Simulation summary

Compound; Space group; Case; Method; Remark; Result
ZnAgAu2Ti2Mg2; P-4m2; -; PBEsol; without LO-TO splitting; highest zone-center phonon frequency 283 cm⁻¹
Zn5S3Te2; C2; -; PET-OMat-S (machine-learned potential); -; volume 23.6 Å³ per atom
NaYOS; R-3m; -; HSE06; -; volume 18.0 Å³ per atom
Ga2B4As3Sb3; P3m1; -; PET-MAD-S 1.6 (machine-learned potential); -; volume 18.8 Å³ per atom
In2Ba; P6_3/mmc; -; LDA; doubtful; density of states within about 0.4 eV of the Fermi level 0.145 states/eV per atom
Ti2N2O; I4/mmm; -; r²SCAN; doubtful: two programs disagree under PBEsol; "mean linear thermal expansion coefficient at 300 K 1.581 10⁻⁶/K; mean Grüneisen parameter at 300 K 0.416"
YLiCl4; C2/m; under uniaxial strain of +2% in the [010] direction; r2SCAN+D3(BJ)-ATM; -; volume 25.3 Å³ per atom
Rh2LaB2O; I4/mmm; under +4.5% shear between [110] and [001]; HSE06; -; lowest optical phonon at the zone centre (negative if imaginary) 114.1 cm⁻¹
CuW5; Cmmm; -; r²SCAN; -; volume 15.4 Å³ per atom
Ga3AlSc4; Cm; -; PET-OMat-S (machine-learned potential); -; elastic Debye temperature 327.6 K
PdSiS3; C2/m; -; HSE06; doubtful: it includes the strain energy of another functional's geometry; formation energy -0.67 eV per atom
ScCa3Ba4Sb4; I-42m; -; PET-OMat-S (machine-learned potential); -; formation energy -0.82 eV per atom